Computed values

gold manganese oxide (Au4MnO4) (I-42m) (+0.75% uniaxial strain along [001]) was studied in DFT (PBE), where its cell volume per atom equals 16 Å3/atom. B2 rhodium aluminide (Pm-3m) was studied in WC, where its density of states N(E) averaged over approximately EF ± 0.2 eV equals 0.271 states/eV per atom and its mean Fermi speed equals 5.673 10⁵ m/s. potassium lanthanum tin oxide (KLaSn2O6) (Amm2) (-1% biaxial strain in the (010) plane) was studied in DFT (PBE) (remark: doubtful), where its hole conductivity effective mass (directional harmonic mean) equals 1.957 m_0. Within DFT (PBEsol), cobalt monoboride (Pnma) (-2.4% uniaxial strain along [100]) is found to have an energy relative to the unstrained structure of 4.529 meV/atom and a uniaxial normal stress (compression negative) of -7.916 GPa. cubic LiRhO2 was studied in DFT (PBE), where its unit cell dimension a equals 8.567 Å, its ρ equals 5.994 g/cm3 and its average nearest-neighbor distance equals 2.110 Å. Within r2SCAN meta-GGA, AgMgAuSn intermetallic (F-43m) is found to have a density of states N(E) averaged over approximately EF ± 0.2 eV of 0.282 states/eV per atom and a mean Fermi speed of 9.101 10⁵ m/s. B11 TiCu (+1.5% uniaxial strain along [110]) was studied in EAM (force field), where its energy relative to the unstrained structure equals 1.021 meV/atom and its uniaxial normal stress (compression negative) equals 1.504 GPa. Within MACE-MPA-0 (machine-learned potential), TaWCrC (P-6m2) is found to have a ΔEf of 0.0 eV atom⁻¹.